TaCoIrPt [Pmmm, No. 47]
functional: r²SCAN
Pt 5d orbital occupancy per atom: 8.8
occupied Pt 5d band centre relative to E<sub>F</sub>: -4.66 eV

V<sub>3</sub>OF<sub>11</sub> [P-1, No. 2]
functional: r²SCAN+U+rVV10 shifted to the HSE06 gap
real part of the refractive index at 589 nm with the electric field 43° off the a axis: 1.66
refractive index at 589 nm in a direction 42° from the b axis: 1.83
refractive index at 589 nm nearly normal to the ab plane: 1.89

C12H14N2NiO4 [C2/c]
functional: r²SCAN+rVV10
second-order elastic constant C<sub>11</sub>: 54.3 GPa
second-order elastic constant C<sub>12</sub>: 40.2 GPa
second-order elastic constant C<sub>13</sub>: 35.4 GPa
second-order elastic constant C<sub>22</sub>: 46.7 GPa
second-order elastic constant C<sub>23</sub>: 33.9 GPa
second-order elastic constant C<sub>33</sub>: 42.7 GPa

NH4CaBr3 [P21]
functional: r²SCAN+rVV10 shifted to the HSE06 gap
lowest photon energy with direct absorption coefficient α<sub>dir</sub> ≥ 1 μm⁻¹: 5.73 eV
calculated E<sub>onset</sub> − E<sub>g</sub>: 0.07 eV
lowest photon energy with direct absorption coefficient α<sub>dir</sub> ≥ 10 μm⁻¹: 6.51 eV
direct contribution to the absorption coefficient at 589 nm: 0.00 per μm
ideal solar cell efficiency η (thickness L = 0.5 μm, direct absorption): 0.0 %